Computed values

According to HSE, near-interface H interstitial in nitrided SiO$_{2}$/4H-SiC on the polar faces (1.0 Å into the 4H-SiC from interface 1, the Si face, (0001), of 4H-SiC against nitrided SiO2, bonded to 1 C + 1 Si at charge +1, bonded to 2 Si at charge -1) (remark: one site in one model; shallow levels aren't counted; its depth differs with its charge) has a stable charge state in the p-type limit (E$_{F}$ at the top of the 4H-SiC valence band) of 1 e and a most stable charge state when E$_{F}$ lies at the CBM of 4H-SiC of -1 e.